Relaxed structures from a DFT study of a Ga vacancy near the interface of pseudomorphic Al0.25Ga0.75N on GaN(0001)

They can include metastable forms and reference structures, such as a clean host or a free molecule. Learned potentials proposed many of the starting structures, and made any amorphous part.

A periodic cell (Al20Ga139N160, charge +4, net moment 1 μB), relaxed in r2SCAN:
319
Lattice="12.7344 0 0 0 11.0283 0 0 0 25.7721" pbc="T T T"
N 3.176 1.833 0.673
N 6.344 1.829 0.725
N 9.527 1.832 0.661
N 12.705 1.841 0.708
N 1.585 4.577 0.725
N 4.756 4.575 0.73
N 7.939 4.584 0.711
N 11.124 4.585 0.707
N 3.174 7.33 0.716
N 6.351 7.34 0.67
N 9.534 7.344 0.708
N 12.72 7.324 0.664
N 4.771 10.108 0.721
N 7.944 10.101 0.71
N 11.112 10.101 0.701
N 1.579 10.097 0.773
Ga 12.676 9.149 1.25
Ga 4.755 0.918 1.33
Ga 7.944 0.913 1.312
Ga 11.105 0.916 1.294
Ga 1.575 0.956 1.253
Ga 3.172 3.654 1.342
Ga 6.356 3.667 1.333
Ga 9.53 3.662 1.311
Ga 12.713 3.682 1.317
Ga 1.576 6.416 1.313
Ga 4.776 6.413 1.321
Ga 7.94 6.423 1.314
Ga 11.12 6.419 1.309
Ga 3.21 9.156 1.275
Ga 6.364 9.169 1.312
Ga 9.523 9.176 1.317
N 1.554 0.92 3.294
N 4.731 0.912 3.334
N 7.933 0.91 3.287
N 11.108 0.907 3.268
N 6.351 3.665 3.302
N 9.534 3.664 3.285
N 12.719 3.676 3.287
N 1.58 6.415 3.296
N 4.76 6.407 3.3
N 7.943 6.422 3.287
N 11.127 6.425 3.286
N 3.186 9.168 3.309
N 6.351 9.17 3.288
N 9.531 9.178 3.289
N 12.691 9.159 3.284
N 3.159 3.614 3.352
Ga 1.565 10.088 3.457
Ga 6.351 1.835 3.905
Ga 9.521 1.834 3.901
Ga 12.686 1.837 3.859
Ga 1.575 4.575 3.918
Ga 4.76 4.565 3.92
Ga 7.945 4.587 3.909
Ga 11.119 4.586 3.896
Ga 3.174 7.317 3.897
Ga 6.358 7.331 3.909
Ga 9.531 7.34 3.901
Ga 12.718 7.317 3.89
Ga 4.785 10.099 3.897
Ga 7.942 10.102 3.893
Ga 11.104 10.11 3.876
Ga 3.13 1.779 3.958
N 12.519 1.96 5.789
N 6.349 1.84 5.875
N 9.528 1.837 5.872
N 4.745 4.542 5.891
N 1.592 4.593 5.894
N 7.949 4.589 5.877
N 11.129 4.596 5.87
N 0.008 7.341 5.865
N 3.176 7.338 5.872
N 6.358 7.333 5.878
N 9.544 7.354 5.873
N 4.803 10.109 5.872
N 7.953 10.117 5.864
N 11.124 10.121 5.854
N 3.034 1.708 6.096
Ga 7.954 0.919 6.516
Ga 11.097 0.912 6.52
Ga 6.372 3.674 6.532
Ga 9.535 3.674 6.513
Ga 12.728 3.722 6.523
Ga 1.592 6.428 6.541
Ga 4.804 6.374 6.525
Ga 7.958 6.418 6.519
Ga 11.1 6.405 6.514
Ga 6.425 9.157 6.522
Ga 9.498 9.18 6.516
Ga 4.878 0.872 6.58
Ga 3.154 3.706 6.594
Ga 3.49 9.021 6.623
Ga 12.43 9.028 6.603
N 2.197 0.8 6.741
N 2.018 0.871 8.004
N 0.01 9.218 8.444
N 4.844 0.922 8.49
N 7.976 0.921 8.464
N 11.151 0.921 8.46
N 0.019 3.709 8.469
N 3.208 3.74 8.51
N 6.383 3.689 8.48
N 9.566 3.689 8.467
N 1.601 6.447 8.478
N 7.973 6.446 8.468
N 4.792 6.451 8.467
N 11.157 6.464 8.46
N 3.224 9.181 8.473
N 6.386 9.197 8.466
N 9.569 9.207 8.463
Ga 1.623 10.08 9.041
Ga 3.328 1.937 9.125
Ga 9.519 1.864 9.131
Ga 7.973 4.616 9.131
Ga 11.117 4.647 9.135
Ga 0.015 7.339 9.147
Ga 6.39 7.361 9.132
Ga 9.551 7.368 9.13
Ga 7.973 10.12 9.136
Ga 6.424 1.866 9.151
Ga 12.496 2.003 9.203
Ga 1.608 4.623 9.165
Ga 4.822 4.633 9.154
Ga 3.203 7.319 9.158
Ga 4.834 10.123 9.167
Ga 11.128 10.13 9.155
N 3.192 1.854 11.027
N 1.602 10.155 10.969
N 0.011 1.855 11.055
N 6.383 1.852 11.079
N 9.565 1.852 11.061
N 1.603 4.618 11.086
N 4.788 4.615 11.083
N 7.975 4.61 11.07
N 11.153 4.615 11.067
N 0.013 7.377 11.063
N 3.193 7.367 11.076
N 6.378 7.366 11.065
N 9.561 7.364 11.066
N 4.793 10.124 11.079
N 7.969 10.124 11.07
N 11.155 10.126 11.069
Ga 1.615 0.937 11.708
Ga 4.793 0.935 11.734
Ga 7.971 0.929 11.741
Ga 11.132 0.923 11.749
Ga 0.011 3.719 11.741
Ga 3.198 3.699 11.736
Ga 6.384 3.694 11.731
Ga 9.557 3.692 11.736
Ga 7.967 6.446 11.733
Ga 1.601 6.457 11.747
Ga 4.794 6.452 11.745
Ga 11.148 6.457 11.737
Ga 0.016 9.214 11.714
Ga 3.193 9.212 11.703
Ga 6.386 9.195 11.741
Ga 9.554 9.197 11.727
N 1.629 0.95 13.642
N 3.181 9.209 13.629
N 7.998 0.948 13.677
N 11.12 0.95 13.673
N 4.747 0.951 13.666
N 3.189 3.65 13.669
N 0.005 3.687 13.655
N 6.374 3.689 13.656
N 9.559 3.652 13.674
N 1.567 6.464 13.678
N 4.811 6.466 13.679
N 7.935 6.463 13.674
N 11.182 6.465 13.672
N 0.014 9.173 13.651
N 6.373 9.167 13.677
N 9.559 9.202 13.651
Ga 0.009 1.849 14.309
Al 3.189 1.85 14.29
Ga 6.373 1.851 14.31
Al 9.555 1.852 14.298
Ga 1.6 4.608 14.313
Ga 4.783 4.607 14.312
Ga 7.965 4.608 14.312
Ga 11.146 4.609 14.314
Al 0.006 7.368 14.291
Ga 3.189 7.37 14.308
Al 6.374 7.364 14.298
Ga 9.555 7.364 14.311
Ga 1.599 10.125 14.305
Ga 4.778 10.121 14.303
Ga 7.966 10.12 14.313
Ga 11.15 10.117 14.308
N 3.182 1.845 16.171
N 9.554 1.846 16.178
N 0.004 1.88 16.247
N 0.002 7.365 16.173
N 3.185 7.4 16.248
N 6.369 7.36 16.179
N 1.624 10.102 16.244
N 4.743 10.099 16.245
N 11.116 10.099 16.247
N 6.367 1.88 16.25
N 1.563 4.586 16.251
N 4.806 4.585 16.251
N 7.93 4.585 16.252
N 11.176 4.586 16.252
N 9.553 7.396 16.251
N 7.992 10.099 16.253
Ga 1.6 0.93 16.868
Ga 4.768 0.929 16.864
Ga 7.966 0.93 16.865
Ga 11.138 0.93 16.865
Al 0.002 3.683 16.86
Ga 3.185 3.675 16.865
Al 6.368 3.683 16.859
Ga 9.552 3.677 16.866
Ga 1.586 6.448 16.864
Ga 4.782 6.446 16.865
Ga 7.954 6.444 16.866
Ga 11.152 6.447 16.865
Ga 0.003 9.192 16.866
Al 3.184 9.2 16.86
Ga 6.367 9.19 16.864
Al 9.552 9.197 16.86
N 6.363 3.679 18.745
N 12.732 3.678 18.745
N 3.179 9.195 18.747
N 9.549 9.195 18.745
N 1.622 0.94 18.817
N 4.738 0.941 18.814
N 7.988 0.942 18.814
N 11.108 0.941 18.815
N 3.18 3.64 18.815
N 9.548 3.642 18.815
N 1.557 6.456 18.814
N 4.803 6.456 18.815
N 7.923 6.456 18.815
N 11.174 6.456 18.814
N -0.001 9.157 18.816
N 6.362 9.156 18.814
Al 3.18 1.84 19.419
Ga 6.363 1.848 19.417
Al 9.547 1.841 19.415
Ga 12.732 1.848 19.42
Ga 1.583 4.595 19.416
Ga 4.778 4.595 19.417
Ga 7.949 4.595 19.418
Ga 11.145 4.595 19.416
Ga 3.181 7.363 19.42
Al 6.363 7.355 19.416
Ga 9.547 7.362 19.416
Al 12.732 7.355 19.418
Ga 1.595 10.109 19.422
Ga 4.766 10.109 19.42
Ga 7.96 10.109 19.416
Ga 11.134 10.108 19.419
N 3.175 1.836 21.312
N 9.542 1.837 21.306
N 6.359 7.351 21.307
N 12.729 7.352 21.311
N 6.359 1.875 21.376
N 12.729 1.874 21.382
N 1.553 4.575 21.376
N 4.8 4.574 21.377
N 7.917 4.574 21.377
N 11.168 4.575 21.375
N 3.177 7.39 21.383
N 9.543 7.388 21.374
N 1.618 10.089 21.386
N 4.734 10.089 21.382
N 7.983 10.09 21.375
N 11.104 10.088 21.38
Ga 1.591 0.921 21.973
Ga 4.763 0.922 21.968
Ga 7.955 0.921 21.967
Ga 11.126 0.922 21.964
Ga 3.177 3.669 21.968
Al 6.358 3.674 21.973
Ga 9.541 3.668 21.965
Al 12.727 3.677 21.97
Ga 1.579 6.433 21.967
Ga 4.776 6.432 21.969
Ga 7.944 6.434 21.967
Ga 11.139 6.435 21.964
Al 3.177 9.188 21.978
Ga 6.36 9.18 21.967
Al 9.54 9.187 21.966
Ga 12.727 9.181 21.971
N 4.73 0.934 23.938
N 7.977 0.934 23.934
N 11.092 0.935 23.932
N 3.173 3.63 23.936
N 9.537 3.632 23.931
N 6.353 3.669 23.876
N 12.724 3.675 23.872
N 1.548 6.442 23.938
N 4.8 6.442 23.938
N 7.912 6.447 23.933
N 11.164 6.447 23.93
N 6.355 9.143 23.936
N 3.172 9.185 23.89
N 9.535 9.183 23.867
N 1.614 0.932 23.954
N 12.725 9.144 23.95
Al 3.179 1.836 24.524
Ga 6.355 1.837 24.521
Al 9.532 1.835 24.522
Ga 12.712 1.842 24.503
Ga 1.582 4.582 24.519
Ga 4.766 4.583 24.524
Ga 7.943 4.588 24.515
Ga 11.129 4.588 24.51
Ga 3.176 7.338 24.51
Al 6.356 7.343 24.529
Ga 9.536 7.348 24.511
Al 12.722 7.335 24.518
Ga 1.583 10.1 24.517
Ga 4.771 10.107 24.512
Ga 7.949 10.103 24.512
Ga 11.117 10.104 24.5

A periodic cell (Al20Ga139N160, net moment 1 μB), relaxed in r2SCAN:
319
Lattice="12.7344 0 0 0 11.0283 0 0 0 25.7721" pbc="T T T"
N 3.183 1.84 0.662
N 6.367 1.841 0.711
N 9.549 1.839 0.666
N 12.732 1.842 0.707
N 1.589 4.598 0.707
N 4.777 4.595 0.711
N 7.956 4.594 0.714
N 11.142 4.595 0.711
N 3.182 7.354 0.71
N 6.366 7.352 0.667
N 9.549 7.354 0.713
N 12.733 7.352 0.665
N 1.592 10.109 0.707
N 4.774 10.108 0.707
N 7.959 10.109 0.712
N 11.138 10.108 0.707
Ga 1.595 0.923 1.327
Ga 4.769 0.922 1.333
Ga 7.963 0.923 1.339
Ga 11.136 0.922 1.334
Ga 0 3.678 1.346
Ga 3.181 3.673 1.333
Ga 9.55 3.67 1.34
Ga 1.585 6.438 1.338
Ga 4.778 6.437 1.339
Ga 7.953 6.436 1.338
Ga 11.147 6.436 1.339
Ga 3.183 9.192 1.344
Ga 6.366 9.185 1.337
Ga 9.55 9.191 1.349
Ga 12.731 9.185 1.332
Ga 6.365 3.676 1.351
N 1.592 0.922 3.282
N 4.772 0.917 3.284
N 7.959 0.92 3.295
N 11.14 0.917 3.285
N 0.003 3.68 3.292
N 3.178 3.678 3.284
N 6.363 3.675 3.303
N 9.551 3.673 3.296
N 1.588 6.441 3.295
N 4.774 6.435 3.295
N 7.955 6.432 3.294
N 11.144 6.434 3.295
N 3.185 9.194 3.291
N 6.366 9.187 3.293
N 9.548 9.189 3.3
N 12.729 9.192 3.283
Ga 0.009 1.833 3.935
Ga 3.171 1.834 3.928
Ga 6.361 1.834 3.931
Ga 9.555 1.835 3.936
Ga 1.591 4.599 3.928
Ga 4.767 4.594 3.931
Ga 7.959 4.592 3.931
Ga 11.146 4.593 3.933
Ga 9.55 7.35 3.93
Ga 3.182 7.36 3.931
Ga 6.365 7.351 3.933
Ga 12.733 7.361 3.935
Ga 1.589 10.124 3.923
Ga 4.774 10.111 3.927
Ga 7.957 10.11 3.929
Ga 11.142 10.112 3.927
N 3.324 1.922 5.831
N 12.608 1.912 5.836
N 1.591 9.947 5.828
N 6.371 1.833 5.889
N 9.545 1.833 5.891
N 1.59 4.612 5.887
N 4.774 4.603 5.889
N 7.958 4.591 5.888
N 11.14 4.601 5.889
N 3.189 7.355 5.889
N 6.37 7.351 5.889
N 9.546 7.351 5.887
N 12.725 7.353 5.891
N 4.786 10.105 5.886
N 7.957 10.106 5.887
N 11.131 10.105 5.886
Ga 4.773 0.901 6.531
Ga 7.96 0.913 6.524
Ga 11.153 0.906 6.527
Ga 0.016 3.678 6.527
Ga 3.165 3.688 6.529
Ga 6.362 3.672 6.52
Ga 9.554 3.671 6.52
Ga 1.59 6.447 6.521
Ga 4.778 6.437 6.524
Ga 7.958 6.428 6.523
Ga 11.137 6.435 6.524
Ga 3.199 9.204 6.532
Ga 6.371 9.187 6.524
Ga 9.546 9.187 6.524
Ga 12.717 9.204 6.53
N 4.783 0.915 8.483
N 7.957 0.916 8.48
N 11.133 0.915 8.482
N 3.183 3.688 8.482
N 6.366 3.675 8.481
N 9.549 3.675 8.478
N 12.732 3.688 8.484
N 1.591 6.436 8.481
N 4.778 6.436 8.48
N 7.958 6.433 8.479
N 11.137 6.435 8.48
N 3.191 9.186 8.486
N 6.366 9.191 8.481
N 9.549 9.191 8.483
N 12.725 9.187 8.483
N 1.591 0.92 8.749
Ga 6.373 1.838 9.117
Ga 9.543 1.839 9.114
Ga 3.227 1.865 9.115
Ga 12.689 1.864 9.117
Ga 1.591 4.6 9.122
Ga 4.779 4.602 9.116
Ga 7.959 4.596 9.114
Ga 11.134 4.602 9.116
Ga 3.186 7.345 9.118
Ga 12.729 7.347 9.115
Ga 6.369 7.354 9.116
Ga 9.547 7.352 9.118
Ga 1.589 10.06 9.119
Ga 4.779 10.109 9.125
Ga 7.957 10.109 9.119
Ga 11.139 10.11 9.124
N 3.191 1.844 11.076
N 6.368 1.836 11.073
N 9.548 1.839 11.068
N 12.725 1.841 11.081
N 1.593 4.599 11.077
N 4.774 4.598 11.073
N 7.96 4.597 11.072
N 11.137 4.598 11.073
N 3.184 7.349 11.074
N 6.367 7.353 11.069
N 9.549 7.35 11.074
N 12.732 7.352 11.069
N 1.588 10.101 11.082
N 4.778 10.111 11.079
N 7.955 10.111 11.075
N 11.142 10.111 11.078
Ga 1.592 0.921 11.705
Ga 4.779 0.919 11.717
Ga 7.959 0.92 11.714
Ga 11.134 0.919 11.717
Ga 3.184 3.682 11.716
Ga 6.367 3.677 11.701
Ga 9.549 3.675 11.712
Ga 12.731 3.683 11.705
Ga 1.589 6.437 11.714
Ga 4.778 6.435 11.714
Ga 7.956 6.434 11.713
Ga 11.141 6.435 11.713
Ga 3.187 9.187 11.707
Ga 6.368 9.188 11.715
Ga 9.547 9.19 11.704
Ga 12.728 9.185 11.717
N 6.366 3.677 13.648
N 9.549 9.191 13.65
N 1.622 0.938 13.667
N 4.744 0.937 13.674
N 7.989 0.938 13.673
N 11.109 0.937 13.674
N 3.182 3.642 13.674
N 9.549 3.641 13.672
N 12.732 3.678 13.65
N 1.559 6.452 13.673
N 4.805 6.452 13.673
N 7.926 6.451 13.672
N 11.172 6.452 13.672
N 3.183 9.19 13.651
N 6.366 9.155 13.674
N 12.732 9.155 13.675
Ga -0.001 1.839 14.288
Al 3.182 1.839 14.275
Ga 6.367 1.84 14.29
Al 9.549 1.839 14.278
Ga 1.59 4.596 14.291
Ga 4.776 4.596 14.29
Ga 7.957 4.596 14.289
Ga 11.14 4.596 14.29
Ga 3.183 7.352 14.291
Al 6.366 7.353 14.277
Ga 9.549 7.353 14.29
Al 12.733 7.352 14.278
Ga 1.591 10.111 14.288
Ga 4.775 10.109 14.291
Ga 7.958 10.11 14.291
Ga 11.14 10.109 14.291
N 3.182 1.839 16.168
N 9.549 1.839 16.17
N -0.001 1.875 16.243
N 6.366 1.875 16.245
N 1.559 4.578 16.245
N 4.805 4.578 16.245
N 7.926 4.578 16.244
N 11.172 4.578 16.245
N 3.182 7.389 16.245
N 6.366 7.353 16.17
N 9.549 7.389 16.245
N 12.733 7.353 16.17
N 1.621 10.092 16.244
N 4.743 10.092 16.245
N 7.989 10.092 16.245
N 11.11 10.092 16.245
Ga 1.597 0.923 16.849
Ga 4.768 0.924 16.85
Ga 11.135 0.923 16.85
Ga 3.182 3.67 16.849
Al 6.366 3.677 16.846
Al 12.733 3.677 16.845
Al 3.182 9.191 16.845
Al 9.549 9.191 16.846
Ga 12.733 9.184 16.85
Ga 7.964 0.923 16.85
Ga 9.549 3.67 16.85
Ga 1.584 6.437 16.85
Ga 4.78 6.437 16.85
Ga 7.951 6.437 16.85
Ga 11.147 6.438 16.85
Ga 6.366 9.184 16.85
N 6.366 3.677 18.736
N 12.733 3.677 18.735
N 3.182 9.191 18.735
N 9.549 9.191 18.736
N 1.623 0.939 18.805
N 4.741 0.939 18.805
N 7.991 0.939 18.805
N 11.108 0.939 18.805
N 3.182 3.639 18.805
N 9.549 3.639 18.805
N 1.557 6.453 18.805
N 4.807 6.453 18.805
N 7.925 6.453 18.805
N 11.174 6.453 18.805
N 6.366 9.153 18.805
N 12.733 9.153 18.805
Al 3.182 1.839 19.409
Ga 6.366 1.846 19.411
Al 9.549 1.839 19.41
Ga 12.733 1.846 19.41
Ga 1.585 4.592 19.41
Ga 4.78 4.593 19.411
Ga 7.952 4.593 19.412
Ga 11.147 4.593 19.411
Ga 3.182 7.36 19.411
Al 6.366 7.353 19.41
Ga 9.549 7.359 19.412
Al 12.733 7.353 19.409
Ga 1.596 10.107 19.41
Ga 4.768 10.107 19.411
Ga 7.963 10.107 19.411
Ga 11.135 10.107 19.411
N 3.183 1.839 21.297
N 9.549 1.839 21.297
N 6.366 7.353 21.298
N 12.733 7.353 21.297
N 6.366 1.877 21.367
N 12.733 1.877 21.366
N 1.557 4.577 21.367
N 4.807 4.577 21.367
N 7.925 4.577 21.368
N 11.174 4.577 21.367
N 3.183 7.391 21.367
N 9.549 7.391 21.368
N 1.623 10.091 21.366
N 4.741 10.091 21.367
N 7.99 10.091 21.367
N 11.108 10.091 21.367
Ga 1.597 0.924 21.971
Ga 4.768 0.924 21.972
Ga 7.964 0.923 21.973
Ga 11.134 0.924 21.972
Ga 3.182 3.67 21.972
Al 6.366 3.677 21.974
Ga 9.549 3.669 21.973
Al 12.733 3.677 21.972
Ga 1.584 6.438 21.971
Ga 4.781 6.438 21.973
Ga 7.951 6.437 21.974
Ga 11.148 6.438 21.973
Al 3.182 9.191 21.972
Ga 6.366 9.183 21.973
Al 9.549 9.191 21.973
Ga 12.733 9.183 21.971
N 1.625 0.94 23.926
N 4.74 0.94 23.926
N 7.992 0.94 23.928
N 11.106 0.94 23.926
N 3.182 3.637 23.927
N 9.549 3.636 23.928
N 6.366 3.677 23.865
N 12.732 3.678 23.863
N 1.555 6.455 23.926
N 4.809 6.454 23.928
N 7.923 6.453 23.929
N 11.176 6.454 23.928
N 6.367 9.15 23.927
N 3.182 9.191 23.863
N 9.548 9.19 23.864
N 12.732 9.15 23.926
Al 3.183 1.839 24.537
Ga 6.366 1.843 24.532
Al 9.549 1.839 24.541
Ga 12.732 1.844 24.529
Ga 1.586 4.595 24.53
Ga 4.778 4.594 24.532
Ga 7.954 4.593 24.534
Ga 11.145 4.594 24.532
Ga 3.182 7.357 24.531
Al 6.366 7.353 24.541
Ga 9.55 7.357 24.533
Al 12.733 7.353 24.54
Ga 1.594 10.107 24.528
Ga 4.771 10.107 24.529
Ga 7.961 10.108 24.532
Ga 11.136 10.107 24.529

A periodic cell (Al20Ga139N160, charge +3), relaxed in r2SCAN:
319
Lattice="12.7344 0 0 0 11.0283 0 0 0 25.7721" pbc="T T T"
N 3.172 1.833 0.672
N 6.342 1.829 0.727
N 9.527 1.831 0.662
N 12.705 1.841 0.702
N 1.583 4.577 0.725
N 4.754 4.575 0.732
N 7.938 4.584 0.713
N 11.124 4.584 0.708
N 3.172 7.332 0.718
N 6.349 7.34 0.672
N 9.533 7.345 0.709
N 12.718 7.326 0.664
N 4.767 10.109 0.724
N 7.942 10.102 0.711
N 11.112 10.104 0.702
N 1.576 10.1 0.764
Ga 4.749 0.921 1.342
Ga 7.946 0.915 1.322
Ga 11.111 0.92 1.316
Ga 1.569 0.959 1.275
Ga 6.354 3.667 1.341
Ga 9.531 3.661 1.322
Ga 12.711 3.675 1.338
Ga 1.572 6.415 1.321
Ga 4.772 6.414 1.328
Ga 7.94 6.423 1.321
Ga 11.12 6.418 1.318
Ga 3.202 9.161 1.285
Ga 6.361 9.171 1.319
Ga 9.524 9.178 1.325
Ga 12.677 9.153 1.26
Ga 3.167 3.652 1.353
N 1.548 0.924 3.286
N 4.725 0.915 3.339
N 7.931 0.912 3.29
N 11.111 0.909 3.271
N 6.348 3.666 3.306
N 9.533 3.665 3.288
N 12.718 3.672 3.288
N 1.577 6.415 3.297
N 4.756 6.407 3.304
N 7.941 6.423 3.29
N 11.125 6.426 3.288
N 3.179 9.17 3.314
N 6.348 9.171 3.292
N 9.528 9.179 3.29
N 12.691 9.161 3.286
N 3.156 3.612 3.356
Ga 1.559 10.102 3.482
Ga 6.348 1.834 3.915
Ga 9.528 1.832 3.919
Ga 1.566 4.57 3.928
Ga 4.754 4.562 3.928
Ga 7.947 4.585 3.917
Ga 11.124 4.581 3.913
Ga 3.168 7.318 3.904
Ga 6.355 7.331 3.916
Ga 9.531 7.342 3.91
Ga 12.716 7.319 3.896
Ga 4.78 10.102 3.905
Ga 7.941 10.105 3.9
Ga 11.102 10.119 3.887
Ga 3.113 1.774 3.979
Ga 12.679 1.841 3.968
N 12.658 1.877 5.847
N 6.342 1.838 5.882
N 9.52 1.833 5.88
N 4.739 4.54 5.896
N 1.582 4.592 5.895
N 7.945 4.59 5.882
N 11.129 4.608 5.877
N 3.169 7.339 5.877
N 6.353 7.332 5.883
N 0.007 7.351 5.868
N 9.54 7.362 5.878
N 4.8 10.107 5.877
N 7.945 10.118 5.868
N 11.114 10.127 5.857
N 3.046 1.699 6.111
Ga 7.959 0.924 6.516
Ga 11.17 0.962 6.484
Ga 12.719 3.632 6.484
Ga 6.369 3.672 6.532
Ga 9.545 3.67 6.505
Ga 1.581 6.416 6.54
Ga 4.796 6.373 6.525
Ga 7.959 6.418 6.519
Ga 11.1 6.403 6.513
Ga 6.421 9.159 6.524
Ga 9.501 9.193 6.514
Ga 4.86 0.878 6.582
Ga 3.135 3.692 6.588
Ga 3.476 9.028 6.622
Ga 12.428 9.044 6.597
N 2.181 0.787 6.757
N 2.021 0.864 8.031
N 0.013 9.221 8.443
N 4.851 0.922 8.499
N 7.978 0.922 8.469
N 11.151 0.924 8.457
N 0.017 3.71 8.463
N 3.207 3.738 8.51
N 6.384 3.689 8.484
N 9.566 3.69 8.467
N 1.6 6.448 8.479
N 4.792 6.449 8.47
N 7.973 6.446 8.47
N 11.156 6.467 8.463
N 3.227 9.177 8.477
N 6.387 9.196 8.47
N 9.568 9.207 8.466
Ga 1.627 10.094 9.03
Ga 3.325 1.933 9.119
Ga 6.427 1.864 9.148
Ga 9.532 1.861 9.118
Ga 4.818 4.63 9.148
Ga 7.977 4.614 9.125
Ga 11.127 4.641 9.12
Ga 0.015 7.345 9.139
Ga 6.389 7.36 9.128
Ga 9.553 7.369 9.125
Ga 7.974 10.121 9.132
Ga 11.129 10.14 9.141
Ga 12.518 1.993 9.173
Ga 1.599 4.618 9.151
Ga 3.2 7.319 9.153
Ga 4.834 10.124 9.163
N 0.016 1.853 11.044
N 3.195 1.853 11.029
N 1.605 10.154 10.968
N 6.385 1.853 11.081
N 9.566 1.853 11.058
N 1.604 4.618 11.081
N 4.789 4.615 11.082
N 7.975 4.611 11.069
N 11.154 4.616 11.062
N 0.014 7.377 11.061
N 3.193 7.366 11.076
N 6.378 7.365 11.066
N 9.562 7.365 11.066
N 4.794 10.124 11.08
N 7.969 10.124 11.071
N 11.156 10.126 11.065
Ga 1.615 0.938 11.701
Ga 4.795 0.936 11.728
Ga 7.975 0.931 11.734
Ga 11.138 0.925 11.734
Ga 0.011 3.714 11.726
Ga 3.197 3.698 11.728
Ga 6.386 3.695 11.725
Ga 9.56 3.692 11.726
Ga 7.969 6.446 11.727
Ga 1.6 6.455 11.738
Ga 4.794 6.452 11.739
Ga 11.15 6.455 11.728
Ga 0.017 9.216 11.704
Ga 3.192 9.212 11.697
Ga 6.387 9.195 11.736
Ga 9.557 9.198 11.719
N 1.63 0.95 13.641
N 0.006 3.686 13.647
N 0.015 9.174 13.648
N 3.182 9.209 13.627
N 9.56 9.203 13.648
N 7.999 0.948 13.675
N 4.749 0.951 13.666
N 11.122 0.95 13.666
N 3.19 3.65 13.667
N 6.375 3.689 13.655
N 9.559 3.653 13.67
N 1.567 6.464 13.674
N 4.811 6.466 13.678
N 7.935 6.464 13.672
N 11.183 6.465 13.669
N 6.374 9.167 13.676
Ga 0.009 1.849 14.3
Al 3.189 1.85 14.284
Ga 6.375 1.851 14.304
Al 9.557 1.852 14.29
Ga 1.599 4.607 14.305
Ga 4.783 4.607 14.305
Ga 7.966 4.608 14.306
Ga 11.147 4.609 14.304
Al 0.007 7.369 14.284
Ga 3.189 7.37 14.301
Al 6.375 7.363 14.293
Ga 9.557 7.364 14.304
Ga 1.599 10.125 14.299
Ga 4.779 10.121 14.297
Ga 7.967 10.121 14.307
Ga 11.152 10.119 14.299
N 3.183 1.845 16.168
N 9.555 1.846 16.173
N 0.005 1.881 16.242
N 6.368 1.881 16.248
N 1.563 4.586 16.247
N 4.806 4.585 16.249
N 7.931 4.585 16.249
N 11.177 4.587 16.247
N 0.003 7.365 16.168
N 3.185 7.4 16.245
N 6.369 7.36 16.176
N 9.554 7.396 16.248
N 1.625 10.102 16.241
N 4.744 10.099 16.242
N 7.992 10.099 16.25
N 11.116 10.099 16.242
Ga 1.601 0.931 16.862
Ga 4.769 0.93 16.859
Ga 7.967 0.931 16.86
Ga 11.139 0.93 16.86
Al 0.002 3.684 16.854
Ga 3.185 3.675 16.861
Al 6.368 3.684 16.855
Ga 9.553 3.677 16.861
Ga 1.587 6.448 16.859
Ga 4.782 6.446 16.861
Ga 7.954 6.444 16.862
Ga 11.152 6.447 16.859
Ga 0.003 9.192 16.861
Al 3.184 9.2 16.856
Ga 6.367 9.191 16.86
Al 9.553 9.198 16.855
N 6.363 3.68 18.742
N 12.732 3.679 18.741
N 3.179 9.195 18.743
N 9.549 9.195 18.742
N 1.622 0.941 18.813
N 4.738 0.941 18.811
N 7.988 0.942 18.81
N 11.108 0.941 18.811
N 3.18 3.64 18.811
N 9.548 3.642 18.811
N 1.556 6.457 18.811
N 4.803 6.456 18.812
N 7.923 6.456 18.812
N 11.174 6.457 18.81
N 6.362 9.157 18.811
N 12.733 9.157 18.812
Al 3.18 1.841 19.417
Ga 6.363 1.849 19.416
Al 9.547 1.841 19.413
Ga 12.732 1.848 19.417
Ga 1.583 4.595 19.414
Ga 4.778 4.595 19.416
Ga 7.949 4.595 19.416
Ga 11.145 4.595 19.414
Ga 3.18 7.363 19.419
Al 6.363 7.355 19.415
Ga 9.547 7.362 19.414
Al 12.732 7.356 19.416
Ga 1.595 10.109 19.42
Ga 4.765 10.109 19.419
Ga 7.961 10.11 19.415
Ga 11.134 10.109 19.416
N 3.175 1.837 21.309
N 9.541 1.837 21.302
N 6.358 7.351 21.306
N 12.728 7.352 21.308
N 6.358 1.875 21.374
N 12.728 1.875 21.377
N 1.552 4.575 21.373
N 4.8 4.575 21.375
N 7.916 4.574 21.375
N 11.168 4.575 21.372
N 3.176 7.39 21.38
N 9.542 7.388 21.372
N 1.617 10.089 21.382
N 4.733 10.089 21.379
N 7.982 10.09 21.373
N 11.103 10.088 21.376
Ga 1.59 0.922 21.974
Ga 4.762 0.922 21.971
Ga 7.955 0.922 21.97
Ga 11.125 0.923 21.965
Ga 3.176 3.669 21.971
Al 6.357 3.674 21.976
Ga 9.541 3.668 21.968
Al 12.726 3.677 21.971
Ga 1.578 6.433 21.97
Ga 4.775 6.433 21.972
Ga 7.944 6.434 21.97
Ga 11.139 6.435 21.967
Al 3.176 9.189 21.98
Ga 6.359 9.181 21.97
Al 9.54 9.188 21.968
Ga 12.726 9.181 21.973
N 1.613 0.933 23.947
N 4.729 0.935 23.937
N 7.976 0.935 23.934
N 11.091 0.936 23.928
N 3.172 3.63 23.935
N 9.536 3.632 23.93
N 6.351 3.67 23.876
N 12.723 3.675 23.869
N 1.547 6.443 23.937
N 4.798 6.443 23.939
N 7.91 6.447 23.933
N 11.163 6.448 23.929
N 6.353 9.143 23.936
N 12.723 9.145 23.946
N 3.171 9.185 23.888
N 9.534 9.184 23.866
Al 3.176 1.836 24.53
Ga 6.353 1.837 24.529
Al 9.533 1.835 24.529
Ga 12.712 1.843 24.51
Ga 1.579 4.582 24.527
Ga 4.764 4.583 24.532
Ga 7.942 4.588 24.522
Ga 11.13 4.587 24.518
Ga 3.173 7.34 24.517
Al 6.355 7.344 24.534
Ga 9.536 7.349 24.517
Al 12.72 7.336 24.524
Ga 1.581 10.103 24.524
Ga 4.767 10.108 24.52
Ga 7.948 10.103 24.519
Ga 11.117 10.106 24.508
